TaAu2Cu (P4mm), (110) surface, 8.1 Å film | r2SCAN+SOC | E_vac − E_F 4.6 eV
Mg4La5Al (P4/mmm), neutral Al-on-Mg antisite (14-fold site), 40-atom cell, from the pure elements | hybrid DFT (HSE06) (remark: doubtful: it includes the strain energy of another functional's geometry) | formation energy -0.6 eV
InGa2AlAs4 (C2/m), neutral Cu interstitial, 32-atom cell | BEEF-vdW | density of states within about 0.4 eV of the Fermi energy 0.335 states/eV per atom
1T-NbSe2 (P-3m1), Sc dopant on a Nb site, 25% Sc | r2SCAN+D3(BJ) | lattice parameter a 3.575 angstrom | c-axis lattice parameter 6.139 angstrom | doped-site bond distance d_avg, averaged over the 6 nearest neighbours 2.643 angstrom | ΔV_atom/V_atom 3.506 %